{"formula": "Er6C3Te2", "sg": "P-3m1, #164", "xc": "DFT (r2SCAN)", "bulk modulus K [GPa]": 84}
{"formula": "Y2Mn5Co12", "sg": "R3m", "xc": "DFT (r2SCAN)", "bulk modulus K [GPa]": 125}
{"formula": "Ti4GeSi3", "sg": "P21/m", "xc": "DFT (r2SCAN)", "bulk modulus K [GPa]": 150}
{"formula": "Zn3Te2Se", "sg": "Cc, #9", "xc": "DFT (r2SCAN)", "bulk modulus K [GPa]": 54}
{"formula": "CaPd4Te2", "sg": "P42/mnm", "xc": "DFT (r2SCAN)", "bulk modulus K [GPa]": 103}
{"formula": "TaRh2 intermetallic", "sg": "Pnma, #62", "xc": "DFT (r2SCAN)", "bulk modulus K [GPa]": 254}
{"formula": "CaPtIn intermetallic", "sg": "Pnma, #62", "xc": "DFT (r2SCAN)", "bulk modulus K [GPa]": 82}
{"formula": "BaNiIn2 intermetallic", "sg": "Cmcm, #63", "xc": "DFT (r2SCAN)", "bulk modulus K [GPa]": 47}
{"formula": "AlSiSe3", "sg": "P-31m, #162", "xc": "DFT (r2SCAN)", "bulk modulus K [GPa]": 27}
{"formula": "Sc5SiTe5", "sg": "C2/m, #12", "xc": "DFT (r2SCAN)", "bulk modulus K [GPa]": 58}
{"formula": "Sr3Zn3Al intermetallic", "sg": "Cmcm, #63", "xc": "DFT (r2SCAN)", "bulk modulus K [GPa]": 35}
{"formula": "scandium titanium oxide ScTiO", "sg": "P4/nmm, #129", "xc": "DFT (r2SCAN)", "bulk modulus K [GPa]": 149}